{"compound": "gas-phase protolysis Ir(C2H4)2Cp + N2H4 → Ir(NH2NH)(C2H4)2 + CpH", "method": "ωB97M-V//ωB97X-D3(BJ)", "Eckart tunneling factor at the highest transition state (100 °C)": 1.2, "Eckart tunneling factor at the highest transition state (200 °C)": 1.1, "Eckart tunneling factor at the highest transition state (300 °C)": 1.1, "Eckart tunneling factor at the highest transition state (400 °C)": 1.1}
{"compound": "atomic I adsorbed on Si/Ti-terminated C54-TiSi2(131) (axes a < b < c)", "method": "rev-vdW-DF2", "remark": "this method missed its lab check on binding energies", "harmonic free energy of adsorption at 10 Pa (200 °C) [eV]": -2.21, "harmonic free energy of adsorption at 10 Pa (300 °C) [eV]": -2.01, "harmonic free energy of adsorption at 10 Pa (400 °C) [eV]": -1.81}
{"compound": "4H-silicon carbide", "space_group": "P6_3mc", "system": "O–vacancy complex (OC–VC), 4H polytype, charge -1, spin 1/2, on the hexagonal site of C and the quasi-cubic site of C, about Cs symmetry, nucleus: C with 4 Si at 1.88 to 1.97 Å, 4.01 Å from the atom with the most spin, mean of 2 alike", "method": "r2SCAN on HSE06 geometries", "remark": "in a test radical the isotropic part was over 25% off the all-electron value", "isotropic ¹³C hyperfine coupling a [MHz]": 40.7, "axial ¹³C hyperfine coupling b (A∥ = a + 2b) [MHz]": 2.62}
{"compound": "H⁻ + CFClI⁺ ion-pair channel of gas-phase CHFClI under electron impact", "method": "ωB97M-V//ωB97X-D3(BJ)", "remark": "not checked against measurements", "thermochemical threshold energy at 0 K [eV]": 11.14}
{"compound": "V_OH defect (one H inside an O vacancy) in a-In-Ga-Zn-O with In:Ga:Zn = 3:1:1", "system": "charge: -1, H–In bonds: 1.80 Å and 2.02 Å, nearest O to H: 2.56 Å", "method": "r2SCAN", "remark": "a learned potential made the glass; this method's wavenumbers just missed their lab check", "highest harmonic wavenumber of H [cm-1]": 1493, "Bader charge of H [e]": -0.43}
{"compound": "amorphous indium gallium zinc oxide with an atomic ratio of In:Ga:Zn = 1:2:1", "system": "O atom (bonded to 1 In, 2 Ga and 1 Zn; to 1 In and 2 Ga without the defect; 3.07 Å from the defect) at an O vacancy (charge 0; the missing O was bonded to 1 In and 2 Ga; nearest metals In at 1.6 Å, Ga at 1.7 Å, Ga at 2.1 Å, Ga at 3.5 Å and Ga at 3.7 Å)", "method": "r2SCAN", "remark": "not checked against measurements; a learned potential made the glass; with the core hole its sign may differ", "initial-state O 1s binding-energy shift (relative to its element's mean in the defect-free film) [eV]": -0.38, "initial-state O 1s binding-energy shift (relative to the same atom without the defect) [eV]": 0.06}
{"compound": "amorphous indium gallium zinc oxide with an atomic ratio of In:Ga:Zn = 5:1:3", "system": "In atom (bonded to 5 O; to 6 O without the defect; 2.49 Å from the defect) at an O vacancy holding one H (charge +1; as H on metal; the missing O was bonded to 3 In and 1 Zn; nearest metals In at 1.9 Å, In at 2.5 Å, In at 2.5 Å, Zn at 2.6 Å and In at 3.3 Å)", "method": "HSE06 on r2SCAN geometries", "remark": "such values missed their lab check, which had only other elements; a learned potential made the glass; includes a lasting rearrangement of the glass", "quadrupole coupling C_Q of ¹¹⁵In [MHz]": 239}
{"compound": "α-Al2O3", "space_group": "R-3c", "system": "vacancy of Al, net spin 2 μB at charge -1 and 1 μB at charge -2, in a metastable form at charge -1", "method": "DD-r2SCAN", "remark": "from an extrapolated curve; such barriers missed their lab check, and real ones can be far lower", "classical capture barrier from the configuration-coordinate curves (hole capture at charge -2) [eV]": 0.25}
{"compound": "substitutional W at the In site with added H near the interface between amorphous Al2O3 and bixbyite In2O3(001)", "system": "at a depth of 3.7 Å from interface 1 in bixbyite In2O3", "method": "HSE06", "remark": "one site in one model; one charge is only metastable; the passivant doesn't stay bonded at the defect; this method missed its lab check", "transition level above valence band of bixbyite In2O3 (+3/+2) [eV]": 2.85, "transition level above valence band of bixbyite In2O3 (+2/+1) [eV]": 3.30}
{"compound": "amorphous InGaZnO4", "system": "In atom (neighbours O at 2.11, 2.12, 2.17, 2.18, 2.24 and 2.51 Å; nearest metal Ga at 3.08 Å; 5.15 Å from the defect) at an O vacancy holding one H (charge 0; as H on metal; the missing O was bonded to 2 Ga and 1 Zn; nearest metals Zn at 1.8 Å, Ga at 1.9 Å, Ga at 1.9 Å, Zn at 3.2 Å and In at 3.3 Å)", "method": "HSE06 on r2SCAN geometries", "remark": "a learned potential made the glass; it may ionize in a larger cell; this form is never the stable one in HSE06", "net s spin on the atom (in its PAW sphere) [electrons]": 0.007, "net p spin on the atom (in its PAW sphere) [electrons]": 0.004, "net d spin on the atom (in its PAW sphere) [electrons]": 0.001}
{"compound": "Al8Mo3", "space_group": "C2/m", "system": "off-stoichiometric, +0.2 at.% Mo, cell angle beta = 101 deg", "method": "RPBE + transition-state theory with r2SCAN vibrations", "remark": "the same calculation in r2SCAN missed its lab check on diffusion in compounds; a lower path may exist", "Arrhenius activation energy at 300 °C of the net-transport (not tracer) diffusivity of whole formula units (along b) [eV]": 2.06, "log10 of the net-transport (not tracer) diffusivity of whole formula units in cm²/s at 100 °C (along b)": -32.7, "log10 of the net-transport (not tracer) diffusivity of whole formula units in cm²/s at 300 °C (along b)": -22.9, "log10 of the net-transport (not tracer) diffusivity of whole formula units in cm²/s at 400 °C (along b)": -20.3}
{"compound": "5-layer stack of WS2 in AbA BcB CaC BcB CaC stacking", "system": "bottom-up stacking notation, uppercase anions", "method": "LDA", "remark": "not checked against measurements", "mean electrostatic potential at layer 2's atoms minus layer 1's (from the bottom) [mV]": -66.8, "mean electrostatic potential at layer 3's atoms minus layer 2's (from the bottom) [mV]": -77.5, "mean electrostatic potential at layer 4's atoms minus layer 3's (from the bottom) [mV]": 76.7, "mean electrostatic potential at layer 5's atoms minus layer 4's (from the bottom) [mV]": -90.3}
{"compound": "reaction IrO(MeCp)* → IrO* + (MeCp)* on Ir(111)", "method": "harmonic transition-state theory on r2SCAN+rVV10//rev-vdW-DF2", "remark": "the same calculation in rev-vdW-DF2 missed its lab check on barriers; the path may rise further; only an estimate, as no saddle converged", "log10 of the forward rate constant in s⁻¹ (200 °C)": 2.6, "log10 of the forward rate constant in s⁻¹ (300 °C)": 4.7, "log10 of the forward rate constant in s⁻¹ (400 °C)": 6.1, "log10 of the backward rate constant in s⁻¹ (300 °C, per site at unit coverages)": -1.1}
{"compound": "bare Mo(110) surface", "system": "inhibitor layer of acetone (bound by acetone → C3H5O* + ½ H2), 1.54 nm² supercell, coverage of 0.7 molecules/nm²", "method": "r2SCAN+rVV10", "mean length of the C-Mo bonds to the surface [Å]": 2.44, "mean length of the O-Mo bonds to the surface [Å]": 2.15, "mean Bader charge of a molecule's largest adsorbed fragment [e]": -1.06, "change in the cell's dipole moment from the uninhibited surface (positive if its positive end points outward) [e Å]": 0.31}
{"compound": "gas-phase reaction Al(N(CH3)2)2F → Al(N(CH3)2)F + N(CH3)2", "method": "a collision-limit estimate on ωB97M-V//PBE0-D3(BJ) with Lindemann falloff", "remark": "not checked against measurements", "log10 of an upper bound on the rate constant in s⁻¹ (300 °C, in 100 Pa of N2)": -15.6}
{"compound": "gaseous ScCl2(OMe)", "system": "name: dichloro(methoxo)scandium", "method": "ωB97M-V without VV10//ωB97X-D3(BJ)", "remark": "not checked against measurements", "mean static electronic polarizability [Å³]": 11.8}
{"compound": "reaction 1/2 [RuCl2(CO)3]2(g) + HCHO(g) → Ru(s) + 4 CO(g) + 2 HCl(g)", "method": "ωB97M-V with measured sublimation enthalpies", "remark": "this method missed its lab check", "reaction enthalpy at 298 K [eV]": 1.77}
{"compound": "orthorhombic Pca2₁ HfO2", "system": "monodomain (011) film at a biaxial strain of +1%, Voigt axes set with 1 on the long axis and 3 on the polarization vector counted from the fluorite structure", "method": "PBEsol", "remark": "not checked against measurements", "piezoelectric constant d33,f of a clamped film (along its normal) [pm/V]": -1.87}
{"compound": "amorphous indium gallium zinc oxide with an atomic ratio of In:Ga:Zn = 4:2:3", "system": "Ga atom (bonded to 4 O; 3.46 Å from the defect) at an O vacancy (charge 0; the missing O was bonded to 1 In, 1 Ga and 1 Zn; nearest metals In at 1.4 Å, Zn at 1.9 Å, Zn at 2.7 Å, Ga at 3.1 Å and In at 3.4 Å)", "method": "LAK on r2SCAN geometries", "remark": "such values missed their lab check; a learned potential made the glass", "quadrupole coupling C_Q of ⁷¹Ga [MHz]": 15.5}
{"compound": "the gas-phase reaction HN(CH3)2 + SiH(NH2)3 → H2 + Si(NH2)3(N(CH3)2)", "system": "second reactant: a molecular model of a hydride on nitride; surface modeled: silicon nitride", "method": "ωB97X-D3(BJ)", "H-N distance (reacting bond in the first reactant) [Å]": 1.01, "H-N Mayer bond order (reacting bond in the first reactant)": 0.98, "Si-H distance (reacting bond in the second reactant) [Å]": 1.49, "Si-H Mayer bond order (reacting bond in the second reactant)": 0.95, "Hirshfeld charge on the Si in the second reactant [e]": 0.42}
{"compound": "wurtzite aluminum nitride", "system": "vacancy–vacancy complex (VAl–VN), charge +3, spin 3/2, about Cs symmetry, nucleus: N with 3 Al at 1.88 to 1.90 Å, with the most spin, mean of 3 alike", "method": "HSE06", "remark": "a state with opposed spins is lower; the ground state is unsure", "net p spin on the atom (in its PAW sphere) [electrons]": 0.523}
{"compound": "amorphous Ga-Zn oxide (Ga:Zn = 1:5)", "system": "Zn atom (bonded to 5 O; 3.84 Å from the defect) at interstitial H (charge -1; as H on metal; nearest metals Zn at 1.6 Å, Zn at 1.8 Å, Zn at 1.9 Å, Zn at 3.3 Å and Zn at 3.4 Å)", "method": "LAK on r2SCAN geometries", "remark": "such values missed their lab check; a learned potential made the glass; usually not the lowest form at this charge", "quadrupole coupling C_Q of ⁶⁷Zn [MHz]": -16.6}
{"compound": "amorphous SiO2 with 4.1 OH per nm²", "system": "reaction [C8H10O2Si]H* + RuO4 → [C8H10O2Si]ORuO2(OH)* at a full inhibitor layer of trimethoxy(phenyl)silane (bound by SiPh(OMe)3 + H* → SiC8H11O2* + CH4O; 2.1 per nm²), less one molecule per cell,, 1.45 nm² cell, gas at 10 Pa", "method": "transition-state theory on optB88-vdW//r2SCAN+rVV10", "remark": "not checked against measurements; a lower path may exist; one patch of a glass that a learned potential made; the reference layer relaxed to a lower form; the slab has a lower form; with estimated vibrations", "Arrhenius activation energy of the reaction from the adsorbed state (250 °C) [eV]": 0.98, "log10 of the rate constant of the reaction from the adsorbed state in s⁻¹ (250 °C)": 2.2, "log10 of the reverse rate constant in s⁻¹ (250 °C)": -4.3, "log10 of the reaction probability per collision (250 °C)": -7.8}
{"compound": "bare Ru(0001) surface versus a methylated amorphous SiO2 surface used to model SiOCH, with 2.8 Si-CH3 and 1.4 OH per nm²", "system": "initial uptake of (2,4-dimethylpentadienyl)(ethylcyclopentadienyl)ruthenium after the inhibitor aniline (100 Pa; a full layer wherever it stays), precursor partial pressure 10 Pa", "method": "transition-state theory on optB88-vdW//r2SCAN+rVV10 (no better than guessing on published processes)", "remark": "r2SCAN+rVV10 missed its lab check on sticking probabilities; first steps on ideal surfaces, not a film's selectivity; one patch of a glass that a learned potential made; the limits are for a further step that takes 1 s or no time; the slab may have a lower form; this approach missed its lab check on selectivity; uptake on Ru(0001) may be too high; uptake on SiOCH is rough", "lower limit of log10 of the uptake rate on Ru(0001) over that on SiOCH (150 °C)": 7.4, "upper limit of log10 of the uptake rate on Ru(0001) over that on SiOCH (150 °C)": 8.9}
{"compound": "gas-phase dissociative electron attachment e⁻ + ZrCp(NH2)2 → ZrCp(NH2) + NH2⁻", "method": "B2GP-PLYP-D3(BJ)//ωB97X-D3(BJ)", "remark": "not checked against measurements", "thermochemical threshold energy at 0 K [eV]": 3.72}
{"compound": "isolated neutral Kr–Os diatomic system", "system": "lowest of the calculated electronic states", "method": "scalar-relativistic r2SCAN", "energy of the next electron configuration found above the lowest (2.6 Å apart) [eV]": 0.19, "energy of the next electron configuration found above the lowest (2.8 Å apart) [eV]": 0.19, "energy of the next electron configuration found above the lowest (3 Å apart) [eV]": 0.19, "energy of the next electron configuration found above the lowest (3.25 Å apart) [eV]": 0.13}
{"compound": "SrAu2Al2", "space_group": "P4/nmm", "system": "r2SCAN structure", "method": "HSE06 + Boltzmann transport with a constant mean free path", "remark": "not checked against measurements", "transverse orbital magnetoresistance Δρ/ρ (averaged over three axes, with field times mean free path at 100 T nm) [%]": 2.8, "transverse orbital magnetoresistance Δρ/ρ (averaged over three axes, with field times mean free path at 1000 T nm) [%]": 81, "longitudinal orbital magnetoresistance Δρ/ρ (averaged over three axes, with field times mean free path at 100 T nm) [%]": 1.4, "longitudinal orbital magnetoresistance Δρ/ρ (averaged over three axes, with field times mean free path at 1000 T nm) [%]": 19}
{"compound": "amorphous indium gallium zinc oxide with an atomic ratio of In:Ga:Zn = 3:1:2", "system": "O atom (bonded to 1 In and 2 Ga; to 1 In and 3 Ga without the defect; 1.79 Å from the defect) at an O vacancy (charge +2; the missing O was bonded to 2 In and 1 Ga; nearest metals Ga at 2.4 Å, In at 2.6 Å, Ga at 3.2 Å, In at 3.3 Å and Zn at 3.4 Å)", "method": "r2SCAN", "remark": "such values missed their lab check; a learned potential made the glass", "quadrupole coupling C_Q of ¹⁷O [MHz]": 4.14, "field-gradient asymmetry η": 0.84}
{"compound": "the reactant complex of the gas-phase reaction MoOF4 + cyclo[NHSiH2NHSiH2] → MoO(cyclo[NSiH2NHSiH2])F3 + HF", "system": "singlet; second reactant: a molecular model of a silazane ring of two Si; surface modeled: silicon nitride", "method": "ωB97X-D3(BJ)", "H-F distance (bond that the reaction forms) [Å]": 2.41, "H-F Mayer bond order (bond that the reaction forms)": 0.00}
{"compound": "Si", "space_group": "Fd-3m", "system": "B on Si's site at the extrinsic stacking fault on (111), charge -1", "method": "PBEsol on rescaled r2SCAN geometries (VASP)", "remark": "not checked against measurements", "segregation energy (on the site nearest the fault plane, negative if bound) [eV]": 0.010, "segregation energy (on the lowest site near the fault, negative if bound) [eV]": 0.009}
{"compound": "amorphous SiBCN with 8% H (modelled as Si28B24N54C8H10)", "system": "reaction Si-N + HF → Si-F + H-N of one molecule with one Si-N bond, at one 1.86 Å bond picked for a low transition state, with the attacked Si bonded to 3 N and 1 C, and the leaving N to 3 Si at angles of 107° and 119° to the bond", "method": "PBE0-D3(BJ) on r2SCAN+rVV10 geometries", "remark": "not checked against measurements; the glass is a bond-switching model; this glass's gap and easiest reactions may be those of defects", "energy of the molecule beside the bond before it reacts (relative to the free gas and the empty glass) [eV]": -0.82}
{"compound": "gaseous Cu(nacnac)(CNMe)", "system": "CNMe: methyl isocyanide, nacnac: N,N'-dimethyl-2,4-pentanediiminato", "method": "PBE0-D3(BJ)", "Cu-N distance (centre to ligand) [Å]": 1.932, "Cu-C distance (centre to ligand) [Å]": 1.796, "intrinsic atomic orbital charge on the central Cu [e]": 0.78, "Bader charge on the central Cu [e]": 0.66}